Calculated properties

1. 413 MAX phase Ti4AlN3, +2% biaxial strain in the (0001) plane: PBEsol E(ε) − E(0) 12.53 meV atom⁻¹, direction-averaged in-plane stress σ_ip (positive for tension) 8.785 GPa
2. Sc5InN6 (C2/m), +1% biaxial strain in the (100) plane, other dimensions held: PET-OMat-S (machine-learned potential) E(ε) − E(0) 3.309 meV atom⁻¹, direction-averaged in-plane stress σ_ip (positive for tension) 4.425 GPa
3. ordered In0.5Al0.5As0.5Sb0.5 (Pmm2), -0.75% biaxial strain in the (100) plane: SevenNet-0+D3(BJ) (machine-learned potential) E(ε) − E(0) 0.845 meV atom⁻¹, direction-averaged in-plane stress σ_ip (positive for tension) -0.630 GPa
4. lithium hexafluoroaurate (LiAuF6) (R-3), +1.6% biaxial strain in the (0001) plane, other dimensions held: SevenNet-0 (machine-learned potential) E(ε) − E(0) 0.726 meV atom⁻¹, direction-averaged in-plane stress σ_ip (positive for tension) 0.429 GPa